Calculated properties

The reaction Si-O + CH3OH → Si-OCH3 + H-O of one molecule with one Si-O bond in amorphous SiOCN containing 11 atomic percent hydrogen (modeled as Si₄₀O₄₀N₁₈C₁₀H₁₄) (at one 1.68 Å bond picked for a low product, with the attacked Si bonded to 2 O, 1 N and 1 C, and the leaving O to 2 Si at an angle of 153° to the bond, in the product) was studied in r2SCAN+rVV10 (remark: the glass is a bond-switching model), where its leaving-group distance d(Si–O_lg) at the attacked Si equals 3.06 Å, its Si–O_mol distance at the attacked Si equals 1.65 Å, its internuclear distance r from the transferred H to the O of the attacking molecule equals 1.48 Å and its separation between the departing oxygen and the hydrogen being transferred equals 1.00 Å. The reaction Si-O + HBr → Si-Br + H-O of one molecule with one Si-O bond in non-crystalline SiO₂ of normal mass density from a bond-switching simulation (reactant geometry with the molecule by one typical bond, r(Si–O) = 1.6 Å, θ(Si–O–Si) = 147°, CN(attacked Si) = 4 O, CN(leaving O) = 2 Si) was studied in r2SCAN+rVV10 (remark: the glass is a bond-switching model), where its leaving-group distance d(Si–O_lg) at the attacked Si equals 1.60 Å, its Si–Br_mol distance at the attacked Si equals 4.03 Å, its internuclear distance r from the transferred H to the Br of the attacking molecule equals 1.44 Å and its separation between the departing oxygen and the hydrogen being transferred equals 4.18 Å. The reaction Si-O + H2S → Si-SH + H-O of one molecule with one Si-O bond in carbon-bridged OSG (SiCOH) with bridging CH₂:O = 1:3 (model Si₃₂C₁₆O₄₈H₃₂) (product, one typical site with d(Si–O) = 1.62 Å and ∠Si–O–Si = 133° before reaction, attacked Si bound to 3 O + 1 C, leaving O to 2 Si) was studied in r2SCAN+rVV10 (remark: the glass is a bond-switching model; the attacked bond doesn't fully break), where its leaving-group distance d(Si–O_lg) at the attacked Si equals 1.89 Å, its Si–S_mol distance at the attacked Si equals 2.30 Å, its internuclear distance r from the transferred H to the S of the attacking molecule equals 3.65 Å and its separation between the departing oxygen and the hydrogen being transferred equals 0.99 Å.